Simulation summary

An Al_Pb center in PbGe (space group F-43m, No. 216) (6.25% Al-doped) was studied in PBEsol, where its density of states N(E) averaged over approximately EF ± 0.4 eV equals 0.178 states/eV per atom.
Within PBEsol, a Sb_Ge center (site 1 of 3) in SnSi2Ge3 (space group P3m1, No. 156) (1 out of 12) is found to have a density of states N(E) averaged over approximately EF ± 0.4 eV of 0.171 states/eV per atom.
Within PBE, Pt2GeSi (space group Pmc21) is found to have a density of states N(E) averaged over approximately EF ± 0.4 eV of 0.247 states/eV per atom.
Within PBEsol, a Nb_Ta center in a sheet of TaSe2 (1 out of 12) is found to have a density of states N(E) averaged over approximately EF ± 0.4 eV of 0.457 states/eV per atom.
CaP3 (space group C2/m, No. 12) was studied in LDA, where its density of states N(E) averaged over approximately EF ± 0.4 eV equals 0.062 states/eV per atom.
Within PBEsol, a Bi_Sn center in SnSb2Se2Te2 (space group R-3m, No. 166) (1 out of 4) is found to have a density of states N(E) averaged over approximately EF ± 0.4 eV of 0.441 states/eV per atom.
RuSi2 (space group Fm-3m) was studied in AM05, where its density of states N(E) averaged over approximately EF ± 0.4 eV equals 0.620 states/eV per atom.
NaCl-type YP was studied in PBE, where its density of states N(E) averaged over approximately EF ± 0.4 eV equals 0.106 states/eV per atom.
P substituting for C (next to 6 Hf) in Hf2Ti2C3N (space group R-3m) (16.7% P) was studied in PBEsol, where its density of states N(E) averaged over approximately EF ± 0.4 eV equals 0.281 states/eV per atom.
CsCl-type ZnAg was studied in PBE, where its density of states N(E) averaged over approximately EF ± 0.4 eV equals 0.253 states/eV per atom.
Within PBE, YCoGa5 (space group P4/mmm) is found to have a density of states N(E) averaged over approximately EF ± 0.4 eV of 0.352 states/eV per atom.
face-centered cubic Pd was studied in PBE (remark: doubtful: the average over energy may be far from the value at the Fermi level itself, and can even change the other way), where its density of states N(E) averaged over approximately EF ± 0.4 eV equals 1.569 states/eV per atom.
A P_N center (site 4 of 4) in ordered W0.375Mo0.625N (space group P-6m2, No. 187) (12.5% P-doped) was studied in LAK, where its density of states N(E) averaged over approximately EF ± 0.4 eV equals 0.393 states/eV per atom.
Ag3In (space group P-3m1, No. 164) was studied in r2SCAN, where its density of states N(E) averaged over approximately EF ± 0.4 eV equals 0.269 states/eV per atom.
HfTiSiGe (space group Pm, No. 6) was studied in PBE, where its density of states N(E) averaged over approximately EF ± 0.4 eV equals 0.353 states/eV per atom.
A V_Br^× center in Cd2AsBr (space group P3m1, No. 156) (simulation box of 36 atoms) was studied in PBE, where its density of states N(E) averaged over approximately EF ± 0.4 eV equals 0.131 states/eV per atom.
Within r2SCAN+rVV10, Ga substituting for Ge (next to 2 Ge and 2 Si) in CGe4Si7 (space group Cm) (25% Ga) is found to have a density of states N(E) averaged over approximately EF ± 0.4 eV of 0.133 states/eV per atom.
Within PBE, NaZn4As3 (space group R-3m, No. 166) is found to have a density of states N(E) averaged over approximately EF ± 0.4 eV of 0.056 states/eV per atom.
ThGeSe (space group I4/mmm, No. 139) was studied in PBEsol, where its density of states N(E) averaged over approximately EF ± 0.4 eV equals 0.232 states/eV per atom, its Voigt–Reuss–Hill shear modulus equals 56.56 GPa, its VRH Young's modulus equals 142.6 GPa, its C11 equals 167.5 GPa, its C12 equals 70.12 GPa and its C13 equals 65.97 GPa.
Within PBEsol, PtPd3Si4 (space group Cmc2_1, No. 36) is found to have a density of states N(E) averaged over approximately EF ± 0.4 eV of 0.263 states/eV per atom.
Within SCAN, GeSi3C3Sn (space group P3m1, No. 156) is found to have a density of states N(E) averaged over approximately EF ± 0.4 eV of 0.112 states/eV per atom.
Ba2TaSnO6 (space group Fm-3m) was studied in PBE, where its density of states N(E) averaged over approximately EF ± 0.4 eV equals 0.175 states/eV per atom, its Voigt–Reuss–Hill shear modulus equals 63.89 GPa, its VRH Young's modulus equals 163.3 GPa, its maximum zone-centre phonon frequency ω_max of the modelled cell equals 740.0 cm-1, its Poisson's ratio (Voigt–Reuss–Hill average) equals 0.278 and its longitudinal sound velocity vl (polycrystalline) equals 5.389 km s⁻¹.
Within LDA, In2GaAs2Sb (space group P3m1, No. 156) is found to have a density of states N(E) averaged over approximately EF ± 0.4 eV of 0.085 states/eV per atom.
An I_Te center in Sn4S5Te2Se (space group Cm, No. 8) (25% I-doped) was studied in PBE, where its density of states N(E) averaged over approximately EF ± 0.4 eV equals 0.192 states/eV per atom.
Within PW91, Pt2ZnAg (space group P4/mmm, No. 123) is found to have a density of states N(E) averaged over approximately EF ± 0.4 eV of 0.457 states/eV per atom.
A neutral Cu-on-Ta antisite in TaCu (space group R-3m) (32-atom cell) was studied in PW91, where its density of states N(E) averaged over approximately EF ± 0.4 eV equals 0.725 states/eV per atom.
Within PBEsol, a v_Nb^× center in VNbO4 (space group P-42_1m, No. 113) (simulation box of 24 atoms) is found to have a density of states N(E) averaged over approximately EF ± 0.4 eV of 0.246 states/eV per atom, a DOS spin polarization near EF of 70.21 %, a total spin magnetic moment of the cell of 2.996 μ_B and a maximum spin magnetic moment on a single atom of 1.123 μ_B.
In4PAsSb2 (space group Cm, No. 8) (ε_biaxial = +3%, strain plane (001) in the ordered-cell basis) was studied in PBEsol, where its density of states N(E) averaged over approximately EF ± 0.4 eV equals 0.081 states/eV per atom.
Within PBEsol, Sr2NbTiO6 (space group P4/mmm, No. 123) is found to have a density of states N(E) averaged over approximately EF ± 0.4 eV of 0.204 states/eV per atom.
Sn6As3I2Cl (space group C2/m) was studied in PBE, where its density of states N(E) averaged over approximately EF ± 0.4 eV equals 0.128 states/eV per atom.
Within PBEsol, a neutral Ta vacancy in TiTaRu2 (space group P4/mmm) (32-atom cell) is found to have a density of states N(E) averaged over approximately EF ± 0.4 eV of 0.461 states/eV per atom.
Within rev-vdW-DF2, a Se_Pt^× center in ZrPtSe3Te (space group P3m1, No. 156) (simulation box of 24 atoms) (remark: doubtful: the average over energy may be far from the value at the Fermi level itself, and can even change the other way) is found to have a density of states N(E) averaged over approximately EF ± 0.4 eV of 0.259 states/eV per atom.